Computed values

We ran r²SCAN on V_Si^0 in willemite-II Si3N4 (supercell size: 28 atoms) (remark: doubtful) and found that its maximum local spin moment is 0.519 μB.
When AlSc5N6 (100) in C2/m (film 14.2 angstroms in thickness) is calculated with PW91, the electron affinity (EA) is 2.97 eV.
We ran GGA-PBE on Se_N in TiN (site fraction 1/16) and found that its electronic density of states near the Fermi level (within about 0.4 eV) is 0.441 states/eV per atom.
When In2Zn2CdO6 in R3m is calculated with GGA-PBEsol, the unit-cell parameter a is 3.460 Å and the c-axis length is 42.95 Å.